r2SCAN + spin-orbit coupling run on Mg3Ta2O8 in C2/c, monoclinic, hole carriers finished: highest power factor over relaxation time (300 K) = 12 ×10¹⁰ W/(m K² s), highest power factor over relaxation time (600 K) = 19 ×10¹⁰ W/(m K² s), highest power factor over relaxation time (900 K) = 19 ×10¹⁰ W/(m K² s)
r2SCAN meta-GGA run on NaNbS6 in Cc (remark: signs depend on the cell's orientation) finished: ions' part of the Pockels coefficient (r11) = -0.02 pm/V, ions' part of the Pockels coefficient (r23) = 0.51 pm/V, ions' part of the Pockels coefficient (r42) = 0.15 pm/V, ions' part of the Pockels coefficient (r53) = -0.16 pm/V, ions' part of the Pockels coefficient (r62) = -0.17 pm/V, ions' part of the Pockels coefficient (r31) = -0.06 pm/V